Simulation summary

Compound  Space group  System  Functional  Result  experiment
orthorhombic CdSiAsP  I2$_{1}$2$_{1}$2$_{1}$  (102) surface plane  r2SCAN meta-GGA  ionization energy 5.44 eV  -
monoclinic BaCuCdF$_{7}$  P2$_{1}$/c  -  Boltzmann equation in r²SCAN+U  share of the lattice thermal conductivity that is tunnelling between modes at 300 K by the Boltzmann equation in r2SCAN+U 37.48 %; mean width of the phonons, as a share of their frequency, at 300 K by the Boltzmann equation in r2SCAN+U 4.86 %  -
Ca2VO3  P-3m1  gap: own, wavelength: 413, thickness: 200  r²SCAN+U with independent particles and r²SCAN+U's gap  absorption coefficient at 413 nm 3.63 per μm; limiting solar efficiency of a film 200 nm thick 6.7 %; electronic permittivity by independent particles 4.42  -
cubic ordered Mg$_{0.75}$Hg$_{0.25}$Te  P-43m  -  r²SCAN with spin-orbit coupling  split-off energy of the valence edge in r2SCAN 0.793 eV; spin splitting at the valence edge in r2SCAN 0.000 meV; spin splitting at the conduction edge in r2SCAN 0.000 meV; linear coefficient of the conduction edge's spin splitting in r2SCAN 0.00 eV Å; share of Rashba's pattern in the conduction edge's spins in r2SCAN 0.00 %  -
Nb5Ge3B  P63/mcm  (10-10) surface  r2SCAN meta-GGA  work function 4.59 eV  -
tetragonal CuMg$_{2}$InS$_{4}$  I-42m  -  DD-r²SCANH with spin-orbit coupling  calculated band gap 2.84 eV  -
CuHg2Se3  Imm2  -  r²SCAN, with independent particles  film's extinction coefficient k at 193 nm 1.45; film's refractive index n at 193 nm 2.03  -
GeTe  Cmcm  (130) surface  r²SCAN+D4  work function 4.24 eV  GeTe (R3m): work function = 4.8 eV (2e+20 carriers per cm³, p-type, from Al-Al2O3-GeTe junction, tunnelling)